At the HSE level, BaMg3GeN4 (Cm) shows a heat of formation of -0.66 eV atom⁻¹. According to r²SCAN+rVV10, a neutral Ag vacancy in AgAsSe (Pnma) has a M_tot(with vacancy) − M_tot(pristine) of 0.00 μ_B. At the r²SCAN level, AgCuGeSe3 (Cc) shows an atomic volume of 23.5 A^3/atom. According to r²SCAN+rVV10, La2Ti3O9 (C2/m, #12) has an atomic volume of 12.4 A^3/atom.